## As₂NbSi₂Zr in P4mm, No. 99, point defect Hf_Zr, sublattice concentration 1/4
DFT (r2SCAN) results
lattice constant a: 3.549 angstrom
c lattice constant: 8.127 angstrom
average bond length at the dopant site (9 nearest neighbors): 2.778 angstrom
atomic volume change ΔΩ/Ω0: -0.323 %

## magnesium vanadium oxide MgV₂O₄ in Imma, No. 74, point defect S_O (next to 2 Mg and 2 V), sublattice concentration 1/16
DFT (r2SCAN) results
lattice constant a: 5.990 angstrom
unit-cell edge length b: 6.002 angstrom
c lattice constant: 8.502 angstrom
average bond length at the dopant site (4 nearest neighbors): 2.309 angstrom
atomic volume change ΔΩ/Ω0: 4.052 %

## Fe3Se4 in R-3, P substituting for Se (4-fold site), 1 in 16
DFT-PBEsol results
lattice constant a: 8.959 angstrom
c lattice constant: 10.10 angstrom
average bond length at the dopant site (4 nearest neighbors): 2.221 angstrom
atomic volume change ΔΩ/Ω0: -1.515 %

## intermetallic Zr₆PtPd in I4/mmm, No. 139
DFT (r2SCAN) results
lattice constant a: 4.715 angstrom
c lattice constant: 14.87 angstrom
mass density: 8.526 g/cm³
average nearest-neighbor distance ⟨dNN⟩: 2.947 angstrom
shortest interatomic distance: 2.889 angstrom

## Ca2IrO4 in Cmmm
DFT (r2SCAN) results
lattice constant a: 6.763 angstrom
unit-cell edge length b: 9.108 angstrom
c lattice constant: 3.243 angstrom

## calcium copper sulfide CaCu₂S₂ in P3̄m1, No. 164, point defect O_S, sublattice concentration 1/18
DFT (r2SCAN) results
lattice constant a: 3.902 angstrom
c lattice constant: 6.530 angstrom
average bond length at the dopant site (4 nearest neighbors): 2.446 angstrom
atomic volume change ΔΩ/Ω0: 0.766 %

## open-framework silicon (Si24), point defect Be_Si (site 2 of 3), 1.67% Be substitution
DFT (r2SCAN) results
lattice constant a: 3.779 angstrom
unit-cell edge length b: 10.73 angstrom
c lattice constant: 12.74 angstrom
average bond length at the dopant site (4 nearest neighbors): 2.279 angstrom
atomic volume change ΔΩ/Ω0: -0.815 %

## intermetallic PtCu₆ in I4/mmm, No. 139
DFT (r2SCAN) results
lattice constant a: 2.727 angstrom
c lattice constant: 22.71 angstrom
mass density: 11.34 g/cm³
average nearest-neighbor distance ⟨dNN⟩: 2.499 angstrom
shortest interatomic distance: 2.477 angstrom

## intermetallic Au₃Ag₆In₂, slab model of the (001) surface, thickness ≈ 10 Å, indices referred to the ordered cell
DFT-PBEsol results
lattice constant a: 4.188 angstrom
unit-cell edge length b: 9.051 angstrom
average nearest-neighbor distance ⟨dNN⟩: 2.795 angstrom
thickness d from the bottommost to the topmost atom: 8.860 angstrom

## Zr3Mn2Zn in P4/mmm
DFT-PBEsol results
lattice constant a: 3.182 angstrom
c lattice constant: 9.707 angstrom
mass density: 7.587 g/cm³
average nearest-neighbor distance ⟨dNN⟩: 2.729 angstrom
shortest interatomic distance: 2.685 angstrom

## chalcopyrite silver aluminum telluride, point defect Fe_Al, 25% Fe substitution
hybrid DFT (HSE06) results
lattice constant a: 6.374 angstrom
c lattice constant: 12.11 angstrom
average bond length at the dopant site (4 nearest neighbors): 2.616 angstrom
atomic volume change ΔΩ/Ω0: -0.244 %

## zirconium tantalum sulfide Zr₂TaS₆, 2D sheet
DFT (r2SCAN) results
lattice constant a: 3.572 angstrom
unit-cell edge length b: 18.64 angstrom
thickness d from the bottommost to the topmost atom: 2.986 angstrom

## AgCa₂IO₆ in R3, No. 146
DFT-PBEsol results
lattice constant a: 5.731 angstrom
c lattice constant: 15.16 angstrom

## intermetallic Ca₂Pd₃Ga in R3̄m, No. 166, point defect Ta_Ca, 12.5% Ta substitution
DFT (r2SCAN) results
lattice constant a: 5.578 angstrom
c lattice constant: 12.28 angstrom
average bond length at the dopant site (16 nearest neighbors): 3.142 angstrom
atomic volume change ΔΩ/Ω0: -1.916 %

## intermetallic RuIrCo in I4mm, No. 107, point defect In_Ru, sublattice concentration 1/9
DFT (r2SCAN) results
lattice constant a: 2.693 angstrom
c lattice constant: 10.89 angstrom
average bond length at the dopant site (12 nearest neighbors): 2.729 angstrom
atomic volume change ΔΩ/Ω0: 1.889 %

## platinum silver silicide Pt₅AgSi in P4/mmm, No. 123, point defect As_Si, sublattice concentration 1/4
DFT (r2SCAN) results
lattice constant a: 3.928 angstrom
c lattice constant: 7.152 angstrom
average bond length at the dopant site (8 nearest neighbors): 2.498 angstrom
atomic volume change ΔΩ/Ω0: 0.895 %